Simulation summary

1. BaAgZn2 in R-3m: PET-OMat-S (machine-learned potential) (remark: without LO-TO splitting) highest-frequency Γ mode without LO–TO splitting 152 cm-1
2. AgAlGeO₄ in I-4, tetragonal, (001) plane strained biaxially by +2.4%: SCAN calculated Eg (direct) 1.353 eV
3. SrPtH₄ in Immm, orthorhombic, strained +1.12% in shear between [001] and [100]: PBEsol hole conductivity effective mass (directional harmonic mean) 0.422 m0, strain energy Es 0.069 meV atom⁻¹, τ_shear 0.165 GPa
4. Pt₃Co₇ in Amm2, orthorhombic: MACE-MPA-0 (machine-learned potential) bulk modulus B0 225 GPa
5. Na3CrH6 in C2/m, -1.5% biaxial strain in the (001) plane: PBEsol threshold energy for strong absorption (10 per micrometer) 3.292 eV, R(589 nm) 12.60 %, n(589 nm) 2.100, extinction coefficient at 589 nm 0.000, n(193 nm) 1.745, extinction coefficient at 193 nm 1.383
6. Mg2HgZn2S5 in I-4m2, on the lattice of Mg2HgZn2Se5: HSEsol calculated Eg 1.95 eV
7. PbBiPO₆ in P312, trigonal, lattice fixed to that of BaBiPO₆: SevenNet-0 (machine-learned potential) C44 15.35 GPa, VRH Poisson's ratio 0.334, polycrystalline longitudinal sound velocity 3.937 km s⁻¹, transverse elastic wave velocity in the polycrystal 1.966 km s⁻¹, Debye characteristic temperature from elastic data 265.5 K
8. HfFe₅ in F-43m, cubic, (001) plane strained biaxially by -1%: PBEsol+DMFT largest long-lived d-shell local moment in the paramagnetic state 2.279 μ_B, largest unscreened (instantaneous) d-shell local moment 2.620 μ_B